Simulation summary

| formula | space group | theory | G_VRH [GPa] | VRH-averaged elastic modulus E [GPa] | νH | longitudinal sound velocity vl (polycrystalline) [km s⁻¹] | transverse sound velocity vt of the polycrystalline aggregate [km s⁻¹] | Debye temperature from elastic constants [K] |
|---|---|---|---|---|---|---|---|---|
| NbTaSiGe | Pmmm | PET-MAD-S 1.6 (machine-learned potential) | 62.22 | 165.2 | 0.327 | 5.056 | 2.562 | 336.5 |